{"compound": "ordered Zr3In0.5Al0.5", "space_group": "No. 200", "method": "r²SCAN", "per-atom electron population of the occupied Zr(4d) states": 3.1, "band center ε_4d − EF of occupied Zr states [eV]": -1.47, "per-atom electron population of the occupied In(5s) states": 1.1, "band center ε_5s − EF of occupied In states [eV]": -6.39, "per-atom electron population of the occupied In(5p) states": 2.5, "band center ε_5p − EF of occupied In states [eV]": -2.33}
{"compound": "Zr2Fe3Ru", "space_group": "No. 194", "method": "r²SCAN", "per-atom electron population of the occupied Zr(4d) states": 3.1, "band center ε_4d − EF of occupied Zr states [eV]": -2.41, "per-atom electron population of the occupied Fe(3d) states": 6.7, "band center ε_3d − EF of occupied Fe states [eV]": -2.78, "per-atom electron population of the occupied Ru(4d) states": 7.4, "band center ε_4d − EF of occupied Ru states [eV]": -2.86}
{"compound": "V2IrSi", "space_group": "No. 71", "method": "r²SCAN", "per-atom electron population of the occupied V(3d) states": 4.0, "band center ε_3d − EF of occupied V states [eV]": -2.01, "per-atom electron population of the occupied Ir(5d) states": 8.0, "band center ε_5d − EF of occupied Ir states [eV]": -4.27, "per-atom electron population of the occupied Si(3p) states": 3.0, "band center ε_3p − EF of occupied Si states [eV]": -4.92}
{"compound": "BaAgInF6", "space_group": "No. 149", "method": "r²SCAN", "per-atom electron population of the occupied Ag(4d) states": 10, "normalized first moment of the occupied Ag 4d projected density of states about the VBM [eV]": -0.59, "per-atom electron population of the occupied Ba(5p) states": 5.9, "normalized first moment of the occupied Ba 5p projected density of states about the VBM [eV]": -10.79, "per-atom electron population of the occupied In(5s) states": 0.4, "normalized first moment of the occupied In 5s projected density of states about the VBM [eV]": -6.05}
{"compound": "Hf6PdSn2", "space_group": "P-62m", "method": "r²SCAN", "per-atom electron population of the occupied Sn(5p) states": 3.0, "band center ε_5p − EF of occupied Sn states [eV]": -3.08}
{"compound": "SmCo3B2", "space_group": "No. 191", "method": "r²SCAN", "per-atom electron population of the occupied Sm(5d) states": 2.4, "band center ε_5d − EF of occupied Sm states [eV]": -2.89, "per-atom electron population of the occupied Co(3d) states": 7.8, "band center ε_3d − EF of occupied Co states [eV]": -2.10, "per-atom electron population of the occupied B(2p) states": 2.6, "band center ε_2p − EF of occupied B states [eV]": -3.78}
{"compound": "TlBa2SbS5", "space_group": "No. 36", "method": "r²SCAN+rVV10", "per-atom electron population of the occupied Tl(6s) states": 1.2, "normalized first moment of the occupied Tl 6s projected density of states about the VBM [eV]": -6.91, "per-atom electron population of the occupied Tl(6p) states": 1.5, "per-atom electron population of the occupied Ba(5p) states": 6.0, "normalized first moment of the occupied Ba 5p projected density of states about the VBM [eV]": -12.42, "per-atom electron population of the occupied Sb(5s) states": 1.9}
{"compound": "(NH4)2NaRh(NO2)6", "space_group": "No. 202", "method": "r²SCAN", "per-atom electron population of the occupied O(2p) states": 4.4, "normalized first moment of the occupied O 2p projected density of states about the VBM [eV]": -3.58}